DFT results

Calculations on monolayer MoTe2 stacked on monolayer HfSe2 with r2SCAN+rVV10 with HSE06 band edges yield an electron barrier from HfSe2 into MoTe2 of 0.950 eV.
With r2SCAN+rVV10 with HSE06 band edges, we obtain for monolayer MoTeS stacked on monolayer HfNI an electron barrier from HfNI into MoTeS of -0.858 eV.